Relaxed structures from a DFT study of As on P's site at the P core of the 90° Shockley partial in InP (F-43m)

They can include metastable forms and reference structures, such as a clean host or a free molecule. Learned potentials proposed many of the starting structures, and made any amorphous part.

The defect in the dipole's cell (AsIn288P287, charge +2, net moment 2 μB), relaxed in r2SCAN:
576
Lattice="20.4103 -20.5032 0.021 22.9027 20.5032 -0.0398 0 0 16.707" pbc="T T T"
P 11.42 -10.677 0.019
P 21.137 -7.264 0.005
P 28.303 -7.263 0.004
In 8.951 -6.4 0.012
In 23.546 -6.4 0.003
In 30.703 -6.429 0.025
P 30.782 -3.866 0.012
P 37.696 -3.929 -0.001
P 8.859 -3.836 0.01
P 23.69 -3.84 -0.001
In 18.924 -2.989 0.001
In 26.096 -2.961 -0.007
P 19.32 -0.45 0.003
P 3.575 -0.446 0.021
In 8.175 0.438 0.037
P 22.059 2.984 -0.006
P 15.007 3.105 -0.009
In 17.386 3.906 0
In 24.48 3.86 -0.01
P 17.442 6.445 0.008
P 24.595 6.414 -0.005
P 31.88 6.366 0.029
In 34.31 7.241 -0.013
In 19.837 7.283 -0.002
In 27.017 7.256 -0.001
P 12.652 9.804 -0.011
P 19.843 9.833 0.005
P 27.051 9.818 -0.007
In 15.048 10.635 0.035
In 22.239 10.691 -0.009
In 29.47 10.668 0.005
P 22.185 13.249 -0.017
P 29.44 13.234 -0.019
In 17.395 14.027 -0.004
In 24.589 14.097 -0.025
In 19.642 17.49 -0.035
In 31.843 3.791 0.065
P 15.009 13.18 0.091
In 14.552 0.597 0.202
In 33.19 -3.098 0.286
P 33.935 -0.632 0.896
In 12.047 0.633 1.43
P 36.008 -0.632 1.737
P 12.746 -3.721 1.944
In 12.671 -6.312 2.036
P 30.027 -0.512 2.01
In 25.374 0.442 1.994
In 40.864 0.446 2.028
P 11.437 3.062 2.006
In 6.755 3.9 2.03
In 13.801 3.968 2.046
In 9.065 7.301 2.036
In 23.23 17.507 2.043
P 22.869 20.057 2.027
P 17.639 -17.509 2.082
In 20.046 -16.649 2.086
P 19.919 -14.097 2.088
P 27.091 -14.063 2.074
In 15.042 -13.259 2.095
In 22.321 -13.239 2.086
P 15.042 -10.682 2.091
P 22.288 -10.686 2.087
P 29.45 -10.669 2.082
In 31.862 -9.89 2.092
In 10.216 -9.785 2.112
In 17.469 -9.824 2.094
In 24.685 -9.822 2.089
P 31.846 -7.357 2.096
P 17.518 -7.257 2.099
P 24.719 -7.27 2.089
P 10.234 -7.195 2.098
In 19.945 -6.407 2.094
In 27.117 -6.423 2.087
P 27.217 -3.868 2.079
P 5.219 -3.834 2.097
P 20.093 -3.846 2.1
In 36.516 -3.144 2.103
In 7.641 -2.964 2.13
In 22.519 -2.972 2.084
In 29.613 -3.05 2.095
In 15.278 -2.946 2.066
P 15.853 -0.447 2.146
P 22.928 -0.43 2.061
In 4.762 0.432 2.111
In 18.244 0.427 2.126
P 4.402 2.975 2.068
P 18.497 2.979 2.091
P 25.701 2.988 2.065
In 35.623 3.741 2.07
In 28.158 3.818 2.074
In 20.895 3.851 2.088
P 35.523 6.329 2.065
P 21.001 6.407 2.089
P 28.24 6.385 2.081
P 13.847 6.492 2.085
In 30.674 7.226 2.131
In 16.257 7.274 2.097
In 23.403 7.275 2.086
P 16.25 9.815 2.118
P 23.435 9.834 2.082
P 30.705 9.81 2.093
In 18.642 10.666 2.095
In 25.845 10.686 2.08
P 18.589 13.217 2.094
P 25.81 13.249 2.068
In 20.975 14.085 2.075
In 28.224 14.105 2.071
P 20.844 16.641 2.054
In 34.228 -6.538 2.226
P 7.224 -0.413 2.219
As 33.058 2.875 2.245
P 34.167 -4.002 2.415
In 32.339 0.353 2.664
P 12.185 -0.404 3.85
P 39.579 -0.438 4.046
In 28.818 0.422 4.047
In 37.092 0.425 3.985
In 11.604 -2.911 4.093
P 26.43 -0.441 4.135
In 1.14 0.433 4.143
P 14.909 2.981 4.123
P 7.919 3.123 4.146
In 39.312 3.838 4.13
In 10.306 3.973 4.099
P 10.265 6.5 4.124
P 24.442 16.641 4.136
In 19.643 17.525 4.13
P 21.238 -17.522 4.175
In 23.628 -16.652 4.176
P 16.285 -14.105 4.176
P 23.51 -14.104 4.177
In 18.703 -13.248 4.176
In 25.898 -13.243 4.173
P 11.422 -10.691 4.192
P 18.68 -10.688 4.177
P 25.856 -10.697 4.176
In 28.249 -9.863 4.173
In 13.834 -9.779 4.172
In 21.092 -9.832 4.177
P 21.139 -7.274 4.177
P 28.247 -7.326 4.178
P 13.862 -7.19 4.153
In 30.66 -6.593 4.19
In 16.313 -6.376 4.185
In 23.544 -6.406 4.175
In 9.025 -6.283 4.188
P 30.634 -4.073 4.17
P 23.68 -3.85 4.171
P 37.709 -3.902 4.203
P 16.428 -3.81 4.195
P 9.053 -3.67 4.186
In 3.94 -3.008 4.176
In 18.898 -2.973 4.184
In 26.085 -2.988 4.165
P 3.551 -0.46 4.159
P 19.339 -0.439 4.242
In 14.643 0.423 4.204
In 21.776 0.434 4.181
P 29.34 2.942 4.192
P 22.078 2.983 4.169
P 36.878 2.969 4.155
In 17.312 3.835 4.169
In 24.498 3.852 4.157
P 17.406 6.39 4.185
P 24.612 6.414 4.166
P 31.874 6.354 4.249
In 19.805 7.249 4.176
In 34.31 7.223 4.163
In 12.665 7.307 4.173
In 27.032 7.27 4.167
P 12.646 9.839 4.178
P 19.828 9.804 4.179
P 27.076 9.84 4.163
In 15.058 10.621 4.214
In 22.224 10.673 4.171
In 29.498 10.713 4.172
P 22.176 13.231 4.162
P 29.503 13.297 4.154
In 17.399 14.046 4.189
In 24.576 14.084 4.154
In 8.265 0.616 4.317
P 15.031 13.156 4.267
In 31.826 3.777 4.371
In 32.923 -3.139 4.499
P 32.243 -0.656 5.148
In 10.964 0.63 5.797
P 30.161 -0.641 5.957
P 36.125 -0.502 6.13
In 40.825 0.431 6.141
In 29.575 -3.133 6.244
P 4.399 2.986 6.244
P 11.43 3.087 6.193
In 13.849 3.881 6.235
P 13.837 6.427 6.246
In 9.069 7.297 6.223
P 25.804 13.237 6.24
In 20.974 14.091 6.247
In 28.218 14.088 6.237
P 20.838 16.65 6.222
In 23.225 17.515 6.221
P 22.86 20.067 6.182
P 17.618 -17.52 6.262
In 20.031 -16.66 6.264
P 19.908 -14.105 6.268
P 27.092 -14.062 6.271
In 15.075 -13.228 6.265
In 22.312 -13.248 6.268
P 15.054 -10.659 6.256
P 22.279 -10.693 6.269
P 29.452 -10.668 6.262
In 31.858 -9.867 6.292
In 10.217 -9.788 6.279
In 17.48 -9.82 6.264
In 24.677 -9.831 6.264
P 17.529 -7.259 6.26
P 24.706 -7.28 6.267
P 31.847 -7.332 6.302
P 10.232 -7.197 6.275
In 19.953 -6.409 6.265
In 27.106 -6.45 6.269
In 12.669 -6.318 6.261
P 5.209 -3.854 6.256
P 20.099 -3.852 6.262
P 27.182 -3.899 6.266
P 12.735 -3.724 6.261
In 7.627 -2.976 6.254
In 22.524 -2.98 6.262
In 36.509 -3.049 6.274
In 15.244 -2.923 6.301
P 7.062 -0.456 6.293
P 22.929 -0.441 6.271
In 4.661 0.438 6.252
In 18.094 0.432 6.308
In 25.341 0.456 6.253
P 18.476 2.974 6.259
P 25.674 2.999 6.26
In 20.887 3.839 6.252
In 28.114 3.849 6.251
In 35.642 3.838 6.275
In 6.76 3.902 6.264
P 20.997 6.398 6.261
P 28.228 6.409 6.264
P 35.561 6.398 6.252
In 16.238 7.254 6.275
In 23.402 7.263 6.253
In 30.658 7.263 6.31
P 16.244 9.799 6.301
P 23.433 9.823 6.256
P 30.698 9.835 6.27
In 18.639 10.649 6.267
In 25.845 10.674 6.251
P 18.596 13.2 6.267
In 34.241 -6.531 6.371
P 15.615 -0.378 6.409
P 33.221 2.937 6.444
P 34.196 -3.99 6.491
In 33.843 0.46 6.823
P 10.535 -0.473 8.064
In 29.118 0.431 8.196
In 37.364 0.399 8.164
In 25.899 -13.203 8.35
In 28.278 -9.812 8.349
P 13.89 -7.232 8.33
P 16.475 -3.845 8.348
In 11.28 -2.953 8.262
In 26.095 -2.962 8.348
P 39.754 -0.457 8.273
P 26.629 -0.434 8.265
In 1.13 0.426 8.332
In 21.737 0.437 8.338
P 36.885 2.932 8.342
P 7.943 2.995 8.325
P 22.057 2.984 8.348
P 29.386 2.972 8.312
P 15.006 3.105 8.344
In 39.298 3.85 8.32
In 10.287 3.943 8.296
In 24.477 3.86 8.345
P 24.593 6.415 8.349
P 10.258 6.472 8.306
In 34.306 7.238 8.344
In 12.665 7.27 8.333
P 12.652 9.804 8.343
P 27.05 9.82 8.347
In 22.239 10.691 8.344
P 22.185 13.249 8.336
P 29.439 13.237 8.335
In 24.589 14.097 8.329
P 24.46 16.657 8.309
In 19.643 17.491 8.319
P 21.237 -17.525 8.35
In 23.626 -16.655 8.355
P 16.283 -14.095 8.358
P 23.519 -14.1 8.354
In 18.702 -13.241 8.358
P 11.419 -10.68 8.373
P 18.676 -10.68 8.357
P 25.878 -10.657 8.352
In 13.842 -9.808 8.352
In 21.09 -9.825 8.356
P 21.136 -7.265 8.359
P 28.304 -7.262 8.358
In 8.951 -6.399 8.366
In 16.333 -6.403 8.352
In 23.545 -6.401 8.357
In 30.704 -6.429 8.379
P 30.782 -3.865 8.365
P 37.697 -3.929 8.352
P 8.859 -3.836 8.363
P 23.689 -3.841 8.354
In 3.966 -2.995 8.35
In 18.924 -2.99 8.355
P 19.319 -0.451 8.357
P 3.575 -0.446 8.374
In 8.175 0.438 8.391
In 17.386 3.906 8.353
P 17.442 6.445 8.362
P 31.881 6.353 8.391
In 19.836 7.283 8.351
In 27.015 7.258 8.354
P 19.843 9.833 8.358
In 15.049 10.633 8.389
In 29.469 10.671 8.36
P 15.01 13.178 8.446
In 17.396 14.027 8.35
In 31.864 3.774 8.472
In 33.186 -3.089 8.644
In 14.552 0.597 8.556
P 33.936 -0.618 9.256
In 12.047 0.633 9.783
P 36.011 -0.631 10.093
P 12.746 -3.721 10.298
In 25.373 0.443 10.348
P 17.636 -17.51 10.435
In 20.043 -16.649 10.439
P 19.918 -14.097 10.442
P 27.092 -14.063 10.427
In 15.031 -13.273 10.448
In 22.32 -13.239 10.44
P 15.037 -10.692 10.445
P 22.288 -10.685 10.441
P 29.451 -10.668 10.435
In 31.863 -9.89 10.445
In 17.464 -9.83 10.447
In 24.685 -9.821 10.442
P 31.847 -7.356 10.449
P 24.721 -7.268 10.442
In 19.943 -6.409 10.448
In 27.119 -6.419 10.441
In 12.671 -6.312 10.389
P 27.224 -3.863 10.432
In 22.518 -2.972 10.438
In 29.62 -3.041 10.449
In 15.277 -2.947 10.419
P 30.045 -0.501 10.362
P 22.927 -0.431 10.415
In 40.863 0.445 10.381
P 4.404 2.975 10.421
P 18.495 2.979 10.444
P 25.699 2.988 10.418
P 11.437 3.062 10.36
In 35.548 3.712 10.429
In 28.157 3.818 10.426
In 6.757 3.9 10.383
In 20.893 3.852 10.442
In 13.801 3.968 10.399
P 35.51 6.31 10.419
P 21 6.407 10.442
P 28.239 6.385 10.435
P 13.847 6.492 10.439
In 9.066 7.301 10.39
In 23.402 7.276 10.439
P 23.433 9.835 10.436
P 30.704 9.812 10.447
In 18.642 10.666 10.448
In 25.844 10.687 10.433
P 18.59 13.217 10.448
P 25.809 13.251 10.422
In 20.975 14.085 10.428
In 28.223 14.107 10.425
P 20.844 16.641 10.408
In 23.23 17.507 10.397
P 22.868 20.056 10.381
In 10.215 -9.785 10.465
P 17.516 -7.262 10.453
P 10.233 -7.195 10.451
P 5.219 -3.832 10.451
P 20.092 -3.848 10.454
In 36.517 -3.144 10.455
In 7.642 -2.963 10.483
P 15.853 -0.447 10.5
In 4.762 0.432 10.464
In 18.243 0.426 10.48
In 30.673 7.229 10.483
In 16.257 7.273 10.451
P 16.251 9.814 10.472
In 34.228 -6.536 10.579
P 7.225 -0.413 10.572
P 33.036 2.877 10.602
P 34.168 -4 10.766
In 32.35 0.41 11.004
P 12.184 -0.404 12.204
In 37.092 0.424 12.341
In 11.604 -2.911 12.447
P 39.579 -0.438 12.401
In 28.822 0.424 12.394
P 21.24 -17.522 12.526
In 23.629 -16.651 12.528
P 16.281 -14.107 12.529
P 23.511 -14.103 12.529
In 18.7 -13.249 12.529
In 25.899 -13.242 12.526
P 11.422 -10.691 12.545
P 18.679 -10.69 12.53
P 25.857 -10.696 12.529
In 28.25 -9.861 12.526
In 13.834 -9.78 12.524
In 21.092 -9.833 12.53
P 21.139 -7.275 12.531
P 28.248 -7.324 12.531
P 13.862 -7.192 12.506
In 30.661 -6.59 12.543
In 16.313 -6.377 12.538
In 23.544 -6.406 12.528
In 9.025 -6.282 12.541
P 30.639 -4.069 12.522
P 23.682 -3.85 12.524
P 16.427 -3.81 12.549
P 9.053 -3.669 12.54
In 3.94 -3.008 12.53
In 18.897 -2.974 12.537
In 26.087 -2.987 12.519
P 3.551 -0.46 12.513
P 26.433 -0.441 12.487
In 1.14 0.433 12.496
In 21.775 0.434 12.534
P 29.351 2.943 12.536
P 14.909 2.981 12.477
P 22.076 2.983 12.522
P 36.859 2.967 12.496
P 7.92 3.123 12.5
In 17.312 3.835 12.524
In 39.298 3.836 12.477
In 24.495 3.853 12.509
In 10.307 3.973 12.452
P 17.406 6.39 12.539
P 24.61 6.414 12.519
P 10.265 6.5 12.477
In 19.805 7.25 12.53
In 34.309 7.223 12.513
In 12.666 7.307 12.526
In 27.03 7.272 12.518
P 12.646 9.839 12.532
P 19.828 9.804 12.532
P 27.075 9.841 12.516
In 22.224 10.673 12.525
In 29.496 10.716 12.524
P 22.176 13.231 12.516
P 29.502 13.299 12.507
In 17.399 14.046 12.542
In 24.576 14.084 12.508
P 24.442 16.642 12.49
In 19.643 17.524 12.484
P 37.708 -3.902 12.557
P 19.338 -0.439 12.596
In 14.643 0.423 12.557
P 31.878 6.345 12.593
In 15.058 10.621 12.567
P 15.031 13.156 12.619
In 8.265 0.616 12.671
In 31.847 3.765 12.677
In 32.925 -3.126 12.845
P 32.248 -0.638 13.483
In 10.964 0.63 14.151
P 30.169 -0.635 14.304
P 36.125 -0.502 14.486
In 40.826 0.431 14.494
P 11.43 3.087 14.547
P 22.861 20.067 14.536
P 17.619 -17.519 14.604
In 20.031 -16.66 14.612
P 19.909 -14.105 14.62
P 27.092 -14.061 14.624
In 15.076 -13.227 14.619
In 22.313 -13.248 14.62
P 15.054 -10.659 14.609
P 22.28 -10.692 14.621
P 29.452 -10.668 14.615
In 31.857 -9.867 14.645
In 10.217 -9.787 14.632
In 17.481 -9.819 14.617
In 24.677 -9.83 14.617
P 17.529 -7.259 14.613
P 24.707 -7.278 14.62
P 10.232 -7.197 14.628
In 19.954 -6.408 14.618
In 27.107 -6.447 14.622
In 12.669 -6.318 14.614
P 5.209 -3.854 14.61
P 20.1 -3.852 14.615
P 27.187 -3.896 14.619
P 12.735 -3.723 14.614
In 29.581 -3.129 14.596
In 7.627 -2.976 14.607
In 22.524 -2.98 14.615
In 36.509 -3.05 14.629
P 7.062 -0.456 14.647
P 22.93 -0.44 14.624
In 4.661 0.438 14.606
In 25.342 0.456 14.604
P 4.399 2.986 14.597
P 18.476 2.974 14.613
P 25.675 2.999 14.608
In 20.887 3.839 14.606
In 28.114 3.849 14.593
In 35.643 3.84 14.624
In 6.76 3.902 14.617
In 13.849 3.881 14.589
P 13.837 6.427 14.6
P 20.997 6.398 14.615
P 28.228 6.408 14.614
P 35.562 6.399 14.602
In 9.069 7.297 14.576
In 16.238 7.254 14.629
In 23.403 7.263 14.606
P 23.433 9.823 14.61
P 30.698 9.835 14.619
In 18.639 10.65 14.621
In 25.845 10.674 14.605
P 18.595 13.2 14.62
P 25.804 13.237 14.594
In 20.974 14.091 14.601
In 28.218 14.088 14.591
P 20.838 16.65 14.576
In 23.225 17.515 14.575
P 31.846 -7.332 14.655
In 34.24 -6.53 14.722
In 15.244 -2.923 14.654
In 18.094 0.432 14.661
In 30.658 7.263 14.653
P 16.244 9.799 14.654
P 34.194 -3.99 14.836
P 15.615 -0.378 14.762
P 33.223 2.936 14.766
In 33.842 0.46 15.175
P 10.535 -0.473 16.418
In 29.121 0.431 16.545
In 37.367 0.398 16.519
In 11.28 -2.953 16.616
P 39.757 -0.457 16.627
P 26.63 -0.434 16.617
In 10.286 3.942 16.65
P 21.235 -17.525 16.701
In 23.625 -16.655 16.707
P 16.288 -14.092 16.711
P 23.519 -14.1 16.707
In 18.706 -13.238 16.711
In 25.899 -13.203 16.703
P 18.678 -10.678 16.71
P 25.878 -10.657 16.706
In 13.843 -9.805 16.704
In 21.091 -9.823 16.709
In 28.278 -9.813 16.703
P 13.891 -7.229 16.683
In 16.334 -6.402 16.705
P 16.475 -3.844 16.701
In 3.967 -2.995 16.704
In 1.131 0.426 16.685
In 21.739 0.437 16.69
P 36.907 2.934 16.68
P 7.942 2.995 16.678
P 29.374 2.973 16.658
In 39.314 3.853 16.666
P 10.258 6.472 16.66
In 12.665 7.27 16.686
P 24.46 16.657 16.662
